Calculated properties

r2SCAN meta-GGA run on non-crystalline InGaZnO4, O atom (bonded to 1 In, 2 Ga and 1 Zn; 4.00 Å from the defect) at interstitial H (charge +1; as a hydroxyl; nearest metals Zn at 2.4 Å, Zn at 2.5 Å, Zn at 2.5 Å, In at 2.7 Å and Ga at 2.9 Å) (remark: such values missed their lab check; a learned potential made the glass) finished: quadrupole coupling C_Q of ¹⁷O = 3.28 MHz, field-gradient asymmetry η = 0.39
r2SCAN meta-GGA run on a-In-Ga-O (cation ratio In:Ga = 1:5), O atom (bonded to 3 Ga; 3.00 Å from the defect) at an O vacancy holding one H (charge +1; as H on metal; the missing O was bonded to 1 In and 2 Ga; nearest metals Ga at 1.8 Å, In at 2.2 Å, Ga at 2.3 Å, Ga at 3.4 Å and Ga at 3.7 Å) (remark: not checked against measurements; a learned potential made the glass; without the cell's charged background, about 0.2 eV higher per unit of positive charge; with the core hole its sign may differ) finished: initial-state O 1s binding-energy shift (relative to its element's mean in the defect-free film) = -0.10 eV, initial-state O 1s binding-energy shift (relative to the same atom without the defect) = 0.15 eV
r²SCAN+rVV10 run on a-TiO2 (4.1 OH/nm²), reaction O-[C3H9Si]* + Hf(NMe2)4 → O-Hf(NMe2)3* + [C3H9Si]NMe2 (Hf(NMe2)4 = tetrakis(dimethylamido)hafnium) at a full inhibitor layer of (dimethylamino)trimethylsilane (bound by SiMe3(NMe2) + H* → SiC3H9* + C2H7N; 3.4 per nm²), less one molecule per cell,, simulation cell cross-section 1.46 nm² (remark: an unconfirmed saddle; one patch of a glass that a learned potential made) finished: Bader charge of the reacting O atom at the transition state = -1.44 e, Bader charge of the reacting Si atom at the transition state = 2.94 e, Bader charge of the reacting Hf atom at the transition state = 2.44 e, Bader charge of the reacting N atom at the transition state = -1.25 e
a mean-field microkinetic model on rev-vdW-DF2 (worse than guessing on published processes) run on thermal ALD of Al3Sc on Al/Sc-terminated Al3Sc(111) from Sc(MeCp)3, then Al(CH3CH(CH2)CH3)3, doses: 10 Pa for 2 s then 100 Pa for 10 s, with 5 s purges (remark: this model missed its lab check; growth from the precursor alone may be false; the precursor already loosens a ligand as it lands; the model has no sink for the precursor's carbon, so any that stays limits growth; no growth of Al3Sc, with solid Al4C3 favoured; that may be false, as this functional puts deposition too far uphill; not yet steady) finished: net Al growth per cycle (100 °C) = 0.24 atoms/nm², net Sc growth per cycle (100 °C) = 0.00 atoms/nm²
r2SCAN meta-GGA run on Ru (P63/mmc), under uniaxial tension along [2-1-10], all other stress components relaxed finished: transverse strain (perpendicular to the load and to [0001], at 13.8% tensile strain) = -3.8 %, transverse strain (perpendicular to the load and to [0001], at 15% tensile strain) = -4.3 %
LAK on r²SCAN geometries run on In-Ga-Zn oxide (amorphous, 1:1:2 metal atomic ratio), Zn atom (neighbours O at 1.92, 1.97, 2.05 and 2.05 Å; H at 1.70 Å; nearest metal In at 2.91 Å; 1.7 Å from the defect) at interstitial H (charge 0; as H on metal; nearest metals Zn at 1.7 Å, Ga at 2.0 Å, Zn at 2.3 Å, Ga at 2.5 Å and Ga at 3.4 Å) (remark: a learned potential made the glass; the structure isn't a minimum in HSE06; the isotropic part lacks core polarization; this form is never the stable one in HSE06) finished: isotropic ⁶⁷Zn hyperfine coupling = -46.5 MHz, principal ⁶⁷Zn hyperfine value (smallest in size) = -30.1 MHz, principal ⁶⁷Zn hyperfine value (middle in size) = -44.2 MHz, principal ⁶⁷Zn hyperfine value (largest in size) = -65.2 MHz
r²SCAN-D4//ωB97X-D3(BJ) run on gas-phase dissociative electron attachment e⁻ + InMe(NMe3) → InMe⁻ + NMe3 (remark: not checked against measurements) finished: thermochemical threshold energy at 0 K = 0.21 eV
ωB97M-V without VV10//ωB97X-D3(BJ) run on gaseous SeH(CF3), name: hydrido(trifluoromethyl)selenium finished: dipole moment = 1.54 D